Calculated properties

As2S3 (space group No. 12), neutral S vacancy (site 3 of 3), 30-atom simulation cell, As-rich chemical potentials by LAK (remark: doubtful: it includes the strain energy of another functional's geometry) → formation enthalpy 0.70 eV
InGa2AlAs4 (space group No. 156), neutral As vacancy (next to 3 Ga and 1 In), pure-element reservoirs, 32-atom supercell by PET-OMat-S (machine-learned potential) → formation enthalpy 2.60 eV
TiNbRu2 (space group No. 123), neutral Ti vacancy, pure-element reservoirs, 32-atom supercell by PBE → formation enthalpy 2.38 eV
SiGe3O8 (space group No. 5), neutral O vacancy (site 4 of 4), pure-element reservoirs, 24-atom supercell by r2SCAN → formation enthalpy 4.24 eV
ZnSiN2 (space group R3m), neutral Zn-on-Si antisite, under -1.2% of biaxial strain in the (0001) plane (on the ordered crystal's own axes), 28-atom cell, from the pure elements by PBE (remark: doubtful: it includes the strain energy of another functional's geometry) → formation enthalpy 1.77 eV
CuPt-ordered Ga2PAs (space group No. 160), neutral As antisite on the P site, pure-element reservoirs, 28-atom supercell by LDA (remark: doubtful: it includes the strain energy of another functional's geometry) → formation enthalpy 0.02 eV
CaCdSi2O6 (space group No. 15), neutral Cd antisite on the Ca site, pure-element reservoirs, 40-atom supercell by r2SCAN+rVV10 (remark: doubtful: it includes the strain energy of another functional's geometry) → formation enthalpy 4.60 eV
Ti5Se4 (space group I4/m), neutral Ti interstitial, 27-atom cell, Ti-rich by PET-OMAD-S (machine-learned potential) → formation enthalpy 0.73 eV